{"formula": "monoclinic C2 Hf3 N3 Zr2", "sg": "C2/m", "case": "substitutional Ti impurity at the Hf site (Ti(Hf)) (next to 3 C and 3 N), 1 out of 9", "xc": "r2SCAN+SOC", "electronic DOS in a window of about ±0.4 eV centered on the Fermi energy [states/eV per atom]": 0.225}
{"formula": "(0 0 1) tetragonal Mg2 Pd1 Sn2 surface", "sg": "I4₁/amd", "case": "film thickness 9.8 Å", "xc": "r2SCAN+D3(BJ)-ATM", "remark": "doubtful", "electronic DOS in a window of about ±0.2 eV centered on the Fermi energy [states/eV per atom]": 0.409}
{"formula": "Co2Al", "sg": "Cmmm", "case": "(100) surface, 6.0 Å film", "xc": "DFT-PBEsol", "mean nearest-neighbour distance [Å]": 2.382, "slab thickness d between the centres of the outermost atoms [Å]": 4.144, "shortest interatomic distance d_min [Å]": 2.327}
{"formula": "monoclinic Ag4 Ir1 Pt7 Zr4", "sg": "C2", "case": "far configuration", "xc": "r2SCAN+SOC", "remark": "doubtful: it includes the strain energy of another functional's geometry", "pair interaction energy E_int (negative values indicate attraction) [eV]": 0.038}
{"formula": "(1 0 0) tetragonal Ga2 Y1 Zn2 surface", "sg": "I4/mmm", "case": "film thickness 10.1 Å", "xc": "DFT-r2SCAN", "remark": "doubtful: the cells may differ in a second way, such as a distortion that only some of them made, so their differences needn't come from the stated change", "surface formation energy [J/m2]": 1.2}
{"formula": "Ta6CN2", "sg": "P-3m1", "case": "neutral C-on-N antisite, 36-atom cell", "xc": "SCAN+rVV10", "electronic DOS in a window of about ±0.4 eV centered on the Fermi energy [states/eV per atom]": 0.369}
{"formula": "4Hb-tantalum(IV) sulfide", "sg": "P6₃/mmc", "xc": "r2SCAN+rVV10", "electronic DOS in a window of about ±0.4 eV centered on the Fermi energy [states/eV per atom]": 0.506}
{"formula": "(11-20) hexagonal Ca1 Ni1 Si2 surface", "sg": "P6₃/mmc", "case": "film thickness 3.8 Å", "xc": "DFT-HSE06", "E_vac − EF [eV]": 3.9}